Simulation summary

Cd4Hg2SSe5 (P3m1), -0.8% biaxial strain in the (11-20) plane by Stillinger-Weber (force field) -> strain energy per atom 1.104 meV/atom, average in-plane stress (tensile positive) -0.825 GPa
Ga5AlSb6 (Cm), +5.4% shear strain between [010] and [100] by PET-OMat-S+D3(BJ) (machine-learned potential) -> strain energy per atom 6.160 meV/atom, shear stress component 1.248 GPa
InAlS3 (R3c), +3% shear strain between [11-20] and [0001] by PET-OMAD-S (machine-learned potential) -> strain energy per atom 1.780 meV/atom, shear stress component 0.942 GPa
InAlSeTe (P3m1), +1.6% biaxial strain in the (0001) plane by LDA -> strain energy per atom 3.433 meV/atom, average in-plane stress (tensile positive) 1.279 GPa
tetragonal Sc₄InN₅ (I4/m), biaxially strained by +2% in the (001) plane, cell otherwise fixed by r²SCAN -> strain energy per atom 12.69 meV/atom, average in-plane stress (tensile positive) 8.649 GPa
In2Ga2AlN5 (R3m), +2% uniaxial strain along [11-20] by LDA -> strain energy per atom 3.842 meV/atom, uniaxial stress (tension positive) 6.045 GPa
orthorhombic SiGe (Amm2), +2.4% (100) biaxial strain by GFN1-xTB (tight binding) -> strain energy per atom 11.77 meV/atom, average in-plane stress (tensile positive) 3.264 GPa
orthorhombic KLaTi₂O₆ (Amm2), -0.5% (001) biaxial strain by RPBE -> strain energy per atom 0.753 meV/atom, average in-plane stress (tensile positive) -1.569 GPa
hexagonal AlSn (P6̄m2), under uniaxial strain of -4.5% in the [0001] direction, other dimensions fixed by r²SCAN (remark: doubtful) -> strain energy per atom 23.52 meV/atom
orthorhombic PtPdSi₂ (Pmn2₁), biaxially strained by -3% in the (001) plane, cell otherwise fixed by PET-OMat-S (machine-learned potential) -> strain energy per atom 32.91 meV/atom, average in-plane stress (tensile positive) -12.43 GPa
bulk Janus 3R-MoSSe, -3% (0001) biaxial strain by GFN1-xTB (tight binding) (remark: doubtful: it relaxed to a cell whose proportions differ from the given one's by over 8%) -> strain energy per atom 18.75 meV/atom, average in-plane stress (tensile positive) -5.673 GPa
monoclinic CoPtPdNi (Pm), biaxially strained by +1% in the (001) plane, cell otherwise fixed by EAM (force field) -> strain energy per atom 3.476 meV/atom, average in-plane stress (tensile positive) 4.240 GPa
VSn₃S₈, two-dimensional crystal, under an in-plane biaxial strain of +0.75% by SevenNet-0 (machine-learned potential) -> strain energy per atom 0.897 meV/atom, mean in-plane 2D stress (positive = tensile) 0.489 N/m
tetragonal Ga₅P₂As₃ (I4̄m2), -0.8% (001) biaxial strain by GFN1-xTB (tight binding) -> strain energy per atom 0.877 meV/atom, average in-plane stress (tensile positive) -0.765 GPa
orthorhombic BST50 (Amm2), uniaxial strain ε = -1.5% along [010] by PBE -> strain energy per atom 1.397 meV/atom, uniaxial stress (tension positive) -2.273 GPa
quadruple perovskite calcium copper titanate, +1.5% (111) biaxial strain by PET-OMat-S (machine-learned potential) -> strain energy per atom 4.993 meV/atom, average in-plane stress (tensile positive) 5.045 GPa
rock-salt lead telluride (Fm3̄m), biaxially strained by +1% in the (001) plane, cell otherwise fixed by GFN1-xTB (tight binding) -> strain energy per atom 5.656 meV/atom, average in-plane stress (tensile positive) 2.906 GPa
monoclinic InGa₃Sb₄ (Pm), uniaxial strain ε = -1.5% along [001] by PBE -> strain energy per atom 1.460 meV/atom, uniaxial stress (tension positive) -0.918 GPa
TaMoSe₃Te, two-dimensional crystal, under an in-plane biaxial strain of -1% by PET-OMat-S (machine-learned potential) -> strain energy per atom 1.933 meV/atom, mean in-plane 2D stress (positive = tensile) -0.895 N/m
monoclinic Ti₅CN₄ (C2/m), applied [001]–[010] shear of +0.75% by PET-OMat-S (machine-learned potential) -> strain energy per atom 0.314 meV/atom, shear stress component 1.356 GPa
trigonal Si₃CGe₂ (P3m1), -0.5% (101̄0) biaxial strain by PET-OMAD-S (machine-learned potential) -> strain energy per atom 0.636 meV/atom, average in-plane stress (tensile positive) -1.116 GPa
orthorhombic Mn₂FeCo₃Ni₆ (Pmm2), +1.6% (001) biaxial strain by MACE-MPA-0 (machine-learned potential) -> strain energy per atom 4.449 meV/atom, average in-plane stress (tensile positive) 3.778 GPa
monoclinic MoPAs (Cm), under uniaxial strain of +2.4% in the [100] direction, other dimensions fixed by SevenNet-0 (machine-learned potential) -> strain energy per atom 5.400 meV/atom, uniaxial stress (tension positive) 4.304 GPa
B1 calcium sulfide, under uniaxial strain of +2% in the [001] direction, other dimensions fixed by PBE -> strain energy per atom 3.116 meV/atom, uniaxial stress (tension positive) 2.176 GPa